Computed values

formula & symmetry & case & functional & remark & result \\
\hline
Zr5Zn2Sn & Fmmm & neutral Sn vacancy, 32-atom cell & DFT (r2SCAN) & - & N(E) within ~0.4 eV of E$_{F}$ 1.230 states/eV per atom \\
Co$_{2}$NiPd & Pmm2 & - & DFT-PBEsol & - & net spin moment 1.11 μB per atom \\
NiAu$_{2}$ & I4/mmm & - & PBEsol+DMFT & - & largest long-lived d-shell local moment in the paramagnetic state 0.400 Bohr magnetons; maximum short-time (τ = 0) d-shell moment 1.008 Bohr magnetons \\
IrPd$_{5}$(11$\bar{2}$0) slab & P$\bar{6}$m2 & thickness t = 4.1 Å & DFT-PBEsol & - & calculated bandgap 0.00 eV \\
Sr$_{6}$Sn$_{2}$O & P2$_{1}$/c & neutral Sr-on-Sn antisite (Sr$_{Sn}$), calculated in a cell of 36 atoms & PBEsol+D3 & - & calculated ε(lowest unoccupied) − ε(highest occupied) 0.000 eV \\
BaGa$_{2}$Si$_{2}$(100) slab & Cmcm & thickness t = 6.4 Å & hybrid DFT (HSE06) & - & calculated bandgap 0.00 eV \\
CrB-type zirconium monosilicide & - & - & AM05 & - & N(E) within ~0.2 eV of E$_{F}$ 0.281 states/eV per atom; average Fermi velocity 4.810 10⁵ m/s \\
Cs$_{2}$IrFCl$_{5}$ & I4mm & - & DFT-PBEsol & - & net spin moment 0.11 μB per atom \\
WMn4Al & F-43m & Fe substituting for Mn, 1 in 16 & PBEsol+DMFT & - & largest long-lived d-shell local moment in the paramagnetic state 0.615 Bohr magnetons; maximum short-time (τ = 0) d-shell moment 2.049 Bohr magnetons \\
SrCaPI & R3m & neutral vacancy on the P sublattice (V$_{P}$), 28-atom cell, μ$_{i}$ = μ$_{i}$(pure element) & DFT (r2SCAN) & - & ΔE$_{f}$ 4.40 eV \\
LiZnSc$_{4}$Ni$_{2}$ & P4/mmm & - & GAM & - & mean atomic volume 18.2 Å³ per atom \\
ScAu$_{2}$Al(110) slab & Fm$\bar{3}$m & thickness t = 4.6 Å & hybrid DFT (HSE06) & doubtful: it includes the strain energy of another functional's geometry & surface energy σ 1.16 J m-2 \\
Hf3Zr4TiN8 & P3m1 & C substituting for N (site 2 of 8), 12.5% C & HISS & - & N(E) within ~0.4 eV of E$_{F}$ 0.173 states/eV per atom \\
MgV2O2F8 & - & neutral F vacancy (site 2 of 3) in a sheet, 26-atom cell, from the pure elements & r2SCAN+D3(BJ)-ATM & - & ΔE$_{f}$ 3.80 eV \\
TaNb$_{4}$ & I4/m & - & DFT (r2SCAN) & - & N(E) within ~0.4 eV of E$_{F}$ 1.351 states/eV per atom \\
TlNiGaF$_{6}$ & P312 & neutral Ni interstitial (Ni$_{i}$), 27-atom cell, μ$_{i}$ = μ$_{i}$(pure element) & BEEF-vdW & doubtful: it includes the strain energy of another functional's geometry & ΔE$_{f}$ 3.04 eV \\